DFT results

At the r2SCAN+rVV10 level, BaHgSe2 (Pmc21) shows a bulk modulus B<sub>0</sub> of 35 GPa.
At the r2SCAN meta-GGA level, CdAgLu (P-62m) shows a bulk modulus B<sub>0</sub> of 79 GPa.
At the r2SCAN meta-GGA level, BiPbIrHf<sub>6</sub> (P-6) shows a bulk modulus B<sub>0</sub> of 125 GPa.
At the r2SCAN+rVV10 level, PbEuCa<sub>2</sub>O (P4/mmm) shows a bulk modulus B<sub>0</sub> of 59 GPa.
According to r2SCAN meta-GGA, YLi<sub>2</sub>RbF<sub>6</sub> (P4/mmm) has a bulk modulus B<sub>0</sub> of 77 GPa.
At the r2SCAN meta-GGA level, FeTa (Pm-3m) shows a bulk modulus B<sub>0</sub> of 211 GPa.
At the r2SCAN meta-GGA level, LiAl2SbO6 (R3) shows a bulk modulus B<sub>0</sub> of 183 GPa.
At the r2SCAN meta-GGA level, ZrScAsP (P4/mmm) shows a bulk modulus B<sub>0</sub> of 117 GPa.
At the r2SCAN meta-GGA level, Zr<sub>2</sub>HfEuN<sub>4</sub> (R-3m) shows a bulk modulus B<sub>0</sub> of 214 GPa.
At the r2SCAN meta-GGA level, KLaZr2S6 (C2/m) shows a bulk modulus B<sub>0</sub> of 24 GPa.
At the r2SCAN meta-GGA level, BaLaBO<sub>6</sub>C (P2<sub>1</sub>/m) shows a bulk modulus B<sub>0</sub> of 73 GPa.
According to r2SCAN meta-GGA, In<sub>5</sub>RhLu (P4/mmm) has a bulk modulus B<sub>0</sub> of 81 GPa.